First-principles data

Task: estimate the DFT-HSE06 result for Ga on Al's site next to interstitial Cu in alpha-Al2O3 (space group R-3c) (charge 0, spin 1/2, about C3 symmetry, nucleus: O with 4 Al at 1.81 to 1.99 Å, 4.33 Å from the atom with the most spin, mean of 3 alike) (remark: this charge is never the stable one; the sign means little, as η is near 1).
Answer: ¹⁷O quadrupolar coupling constant CQ -2.25 MHz and quadrupole asymmetry parameter 0.97

Q: What does r2SCAN on HSE06 geometries give for Li on Ga's site in β-Ga2O3 (space group C2/m) (charge 0, spin 1, on the Ga site with 4 O at a mean 1.84 Å, about C1 symmetry, nucleus: O with 1 Li at 1.97 Å and 2 Ga at 2.02 Å, with the most spin)?
A: The ¹⁷O quadrupolar coupling constant CQ is -13.2 MHz and the N↑ − N↓ in the atom's Voronoi cell is 0.848 electrons.

Task: estimate the r2SCAN on HSE06 geometries result for Pd_Mg in MgO (space group Fm3̄m) (charge -1, spin 1/2, about D4h symmetry, nucleus: O with 5 Mg at 1.92 to 2.08 Å and 1 Pd at 2.38 Å, 2.38 Å from the atom with the most spin, mean of 2 alike).
Answer: ¹⁷O quadrupolar coupling constant CQ 0.78 MHz and N↑ − N↓ in the atom's Voronoi cell -0.009 electrons

Task: estimate the DFT-HSE06 result for an Al_Zr-Hᵢ pair in monoclinic ZrO₂ (charge -1, spin 1/2, about C1 symmetry, nucleus: O with 4 Zr at 2.16 to 2.28 Å, 2.18 Å from the atom with the most spin) (remark: this charge is never the stable one; the sign means little, as η is near 1).
Answer: ¹⁷O quadrupolar coupling constant CQ 0.44 MHz and quadrupole asymmetry parameter 0.97

Task: estimate the r2SCAN on HSE06 geometries result for a Ta_Hf-Hᵢ pair in monoclinic HfO₂ (space group P2₁/c) (charge -1, spin 1/2, about C1 symmetry, nucleus: O with 2 Hf at 2.01 to 2.09 Å, 1 Ta at 2.09 Å and 1 H at 2.14 Å, 2.09 Å from the atom with the most spin).
Answer: ¹⁷O quadrupolar coupling constant CQ -1.87 MHz and N↑ − N↓ in the atom's Voronoi cell 0.038 electrons

Q: What does r2SCAN on HSE06 geometries give for a Ge_La-N_O pair in A-La₂O₃ (charge +1, spin 1/2, on the O site with 4 La at a mean 2.39 Å, about C1 symmetry, nucleus: O with 5 La at 2.41 to 2.90 Å and 1 N at 2.75 Å, 2.75 Å from the atom with the most spin) (remark: this charge is never the stable one)?
A: The ¹⁷O quadrupolar coupling constant CQ is 0.89 MHz and the N↑ − N↓ in the atom's Voronoi cell is 0.130 electrons.

Q: What does r2SCAN on HSE06 geometries give for a N_O-Si_Y pair in cubic Y₂O₃ (space group Ia3̄) (charge +3, spin 1/2, on the Y site with 6 O at a mean 2.28 Å, about C1 symmetry, nucleus: O with 3 Y at 2.17 to 2.19 Å, 2.99 Å from the atom with the most spin)?
A: The ¹⁷O quadrupolar coupling constant CQ is 1.12 MHz and the N↑ − N↓ in the atom's Voronoi cell is 0.029 electrons.

Task: estimate the r2SCAN on HSE06 geometries result for a La_Zr-W_Hf pair in ZrHfO₄ (space group Pc) (polar orthorhombic phase, Hf and Zr in alternate (001) planes, charge 0, spin 1/2, about C1 symmetry, nucleus: O with 1 W at 2.09 Å, 2 Zr at 2.15 to 2.37 Å and 1 Hf at 2.22 Å, 2.09 Å from the atom with the most spin).
Answer: ¹⁷O quadrupolar coupling constant CQ -2.07 MHz and N↑ − N↓ in the atom's Voronoi cell 0.040 electrons

Task: estimate the r2SCAN on HSE06 geometries result for Ni_Hf in zircon-type HfSiO₄ (charge -1, spin 3/2, about Cs symmetry, nucleus: O with 1 Si at 1.62 Å, 1 Ni at 2.13 Å and 1 Hf at 2.21 Å, 2.13 Å from the atom with the most spin).
Answer: ¹⁷O quadrupolar coupling constant CQ 3.50 MHz and N↑ − N↓ in the atom's Voronoi cell 0.057 electrons

Task: estimate the r2SCAN on HSE06 geometries result for Bi_Sn in tetragonal rutile SnO₂ (charge 0, spin 1/2, about D2h symmetry, nucleus: O with 2 Sn at 2.04 Å and 1 Bi at 2.16 Å, 2.16 Å from the atom with the most spin, mean of 2 alike).
Answer: ¹⁷O quadrupolar coupling constant CQ 6.38 MHz and N↑ − N↓ in the atom's Voronoi cell 0.087 electrons

Task: estimate the r2SCAN on HSE06 geometries result for a S_O-Cuᵢ pair in α-quartz SiO₂ (charge 0, spin 1/2, about C1 symmetry, nucleus: O with 2 Si at 1.62 to 1.63 Å, 4.48 Å from the atom with the most spin) (remark: this charge is never the stable one).
Answer: ¹⁷O quadrupolar coupling constant CQ -4.75 MHz and N↑ − N↓ in the atom's Voronoi cell 0.016 electrons

Q: What does r2SCAN on HSE06 geometries give for Fe_Ge in rutile GeO₂ (charge -1, spin 5/2, about D2h symmetry, nucleus: O with 2 Ge at 1.84 to 1.85 Å and 1 Fe at 1.96 Å, 1.96 Å from the atom with the most spin, mean of 4 alike) (remark: the sign means little, as η is near 1)?
A: The ¹⁷O quadrupolar coupling constant CQ is 6.11 MHz.